Calculated properties

Q: What does r2SCAN give for RbHfF5 (Cmce, No. 64)?
A: The Rb 4p PDOS per atom integrated over occupied states is 6.0, the VBM-referenced center of mass of the occupied Rb 4p partial DOS is -6.61 eV, the Hf 5d PDOS per atom integrated over occupied states is 1.4, the VBM-referenced center of mass of the occupied Hf 5d partial DOS is -2.79 eV, the F 2p PDOS per atom integrated over occupied states is 5.6 and the VBM-referenced center of mass of the occupied F 2p partial DOS is -1.45 eV.

Task: estimate the r2SCAN result for ZrVGe (P4/nmm).
Answer: Zr 4d PDOS per atom integrated over occupied states 3.1, occupied Zr 4d band center relative to the Fermi level -1.90 eV, V 3d PDOS per atom integrated over occupied states 3.9, occupied V 3d band center relative to the Fermi level -1.58 eV, Ge 4s PDOS per atom integrated over occupied states 1.3 and occupied Ge 4s band center relative to the Fermi level -9.16 eV

Task: estimate the r2SCAN+rVV10 result for CsYInTe3 (P2_1/m, No. 11).
Answer: Cs 5p PDOS per atom integrated over occupied states 6.0, occupied Cs 5p band center relative to the Fermi level -8.73 eV, Y 4d PDOS per atom integrated over occupied states 1.9, In 5s PDOS per atom integrated over occupied states 1.3, occupied In 5s band center relative to the Fermi level -4.98 eV and In 5p PDOS per atom integrated over occupied states 1.8

Task: estimate the r2SCAN result for TbHg (Pm-3m, No. 221).
Answer: Tb 5d PDOS per atom integrated over occupied states 2.4, occupied Tb 5d band center relative to the Fermi level -2.14 eV, Hg 5d PDOS per atom integrated over occupied states 9.8 and occupied Hg 5d band center relative to the Fermi level -7.80 eV